Simulation summary

- Co<sub>3</sub>LaO<sub>9</sub>Sr<sub>3</sub> (space group P-6m2): r2SCAN+U heat of formation -2.27 eV atom⁻¹
- Rb2AuF4 (space group I4/mmm): r2SCAN computed E<sub>g</sub> 0.00 eV
- Rb<sub>2</sub>Se<sub>4</sub>U (space group I4/mmm): r2SCAN+rVV10 computed E<sub>g</sub> 0.33 eV
- LiNaS<sub>2</sub>Sn (space group P4/nmm): HSEsol computed E<sub>g</sub> (direct) 1.06 eV, density 3.50 g/cm3, signed distance to the hull of all other phases (positive above) 81 meV per atom
- AuK<sub>3</sub>Se<sub>2</sub> (space group R-3c): PBE density 3.62 g/cm3, signed distance to the hull of all other phases (positive above) -62 meV per atom, energy of cohesion 2.81 eV atom⁻¹
- BNaO<sub>2</sub> (space group P2<sub>1</sub>/c): r2SCAN heat of formation -2.39 eV atom⁻¹; vs experiment: BNaO2 (R-3c): formation enthalpy -975.7 kJ/mol (298 K)
- alpha-AlNaO<sub>2</sub>: PBE0 heat of formation -2.64 eV atom⁻¹; vs experiment: AlNaO2 (Pna21): formation enthalpy -1133 kJ/mol (298 K)
- Pb29O50 (space group Pm), no spin: r2SCAN+rVV10 heat of formation -1.04 eV atom⁻¹
- cubic double perovskite AlNbO<sub>6</sub>Sr<sub>2</sub>: an optimally tuned hybrid (PBE-based, with a spin-orbit correction) excess of the minimum direct energy gap over E<sub>g</sub> as predicted by the optimally tuned hybrid 0.00 eV
- ordered K<sub>0.5</sub>Na<sub>0.5</sub>Te (space group Pmma): r2SCAN+rVV10 heat of formation -0.89 eV atom⁻¹
- C<sub>4</sub>N<sub>4</sub>O<sub>2</sub>S<sub>2</sub> (space group Pnnm): r2SCAN+D4 average volume per atom 14.6 Å3/atom
- LiMoO<sub>4</sub>Rb (space group R3c): r2SCAN heat of formation -2.30 eV atom⁻¹
- Ba<sub>2</sub>O<sub>8</sub>Zr<sub>3</sub> (space group C2/m): r2SCAN net spin moment 0.00 μB/atom
- BaFe<sub>2</sub>O<sub>8</sub>P<sub>2</sub> (space group P1): r2SCAN+U average volume per atom 12.4 Å3/atom
- As<sub>2</sub>O<sub>6</sub>SbTl (space group P-3m1): r2SCAN+rVV10 density 5.05 g/cm3, signed distance to the hull of all other phases (positive above) 89 meV per atom, energy of cohesion 4.11 eV atom⁻¹
- Yb<sub>2</sub>CH<sub>2</sub> (space group P-3m1): PBEsol Hubbard-I f-to-conduction-band excitation energy 5.2 eV
- Cl<sub>3</sub>GaSe<sub>4</sub> (space group P1): r2SCAN+D4 net spin moment 0.00 μB/atom
- EuIrNi (space group Imma): r2SCAN+U energy of the trivalent state relative to the divalent state 0.09 eV per ion, divalent-to-trivalent volume collapse 3.3 %
- Sc7Co2Te2 (space group Imm2), no spin: r2SCAN rigidity modulus 35 GPa, tensile modulus 91.5 GPa
- Fe4AlCr3O12 (space group R32): r2SCAN+U net spin moment 0.00 μB/atom
- MgO<sub>6</sub>Sr<sub>2</sub>Te (space group I4/m): r2SCAN computed E<sub>g</sub> 3.53 eV
- As<sub>3</sub>Mn<sub>4</sub> (space group I-4m2): r2SCAN density 5.94 g/cm3, signed distance to the hull of all other phases (positive above) 52 meV per atom, energy of cohesion 3.46 eV atom⁻¹, D(E<sub>F</sub>) 0.33 per eV per atom
- Br<sub>5</sub>Cs<sub>3</sub>Zn (space group I4/mcm): HISS computed E<sub>g</sub> (HISS) 5.59 eV, offset of the lowest direct gap above the band gap calculated with HISS 0.01 eV
- elpasolite Cs2NaLuBr6 (space group Fm-3m): r2SCAN electronic part of the relative permittivity at the r²SCAN level 2.88
- Rh3Pd2In6 (space group P4/mmm): PBE computed E<sub>g</sub> 0.00 eV
- AlBa<sub>2</sub>Se<sub>5</sub>Y (space group P2<sub>1</sub>/m): r2SCAN+rVV10 average volume per atom 29.9 Å3/atom
- padmaite (BiPdSe): PBE net spin moment 0.00 μB/atom
- Au<sub>2</sub>Ge<sub>2</sub>NaTh (space group P-3m1): r2SCAN average volume per atom 21.8 Å3/atom
- S<sub>3</sub>Sn<sub>2</sub>Tl<sub>2</sub> (space group C2/c): HSE06 computed E<sub>g</sub> 1.25 eV
- Li3SrTaO5 (space group P-1): r2SCAN density 5.05 g/cm3, energy of cohesion 5.59 eV atom⁻¹
- Ca2SiS4 (space group Fd-3m): r2SCANh net spin moment 0.00 μB/atom
- Na<sub>2</sub>PdTe<sub>2</sub> (space group C2/m): r2SCAN density 4.82 g/cm3, signed distance to the hull of all other phases (positive above) 16 meV per atom, energy of cohesion 2.97 eV atom⁻¹